When an H on metal at an O vacancy holding two H (charge +2) in amorphous In-Ga-O with In:Ga = 1:5 is calculated with LAK on r2SCAN geometries (remark: such values missed their lab check, which had only other elements; a learned potential made the glass; some sites include a lasting rearrangement of the glass), the ²H C_Q magnitude (mean of 9 sites) is 0.071 MHz, the ²H quadrupole coupling e²qQ/h (C_Q), smallest magnitude among 9 sites is 0.042 MHz, the highest absolute value of C_Q(²H) across 9 sites is 0.086 MHz and the spread (1 s.d.) in the absolute value of the nuclear quadrupole coupling constant C_Q of ²H among 9 sites is 0.014 MHz.